First-principles data

DFT-r2SCAN predicts that a near-interface Ge vacancy, SiO2 on relaxed (001) Si0.25Ge0.75 (4.7 Å into Si0.25Ge0.75 from interface no. 2, site having 3 Ge and 1 Si atoms as bonding partners) (remark: one site in one model; includes a wider rearrangement of the stack; not converged with the cell's size; a broken-symmetry spin state; the same calculation in HSE06 missed its lab check) has an E_t − E_v (-1/-2), Si0.25Ge0.75 of 0.38 eV.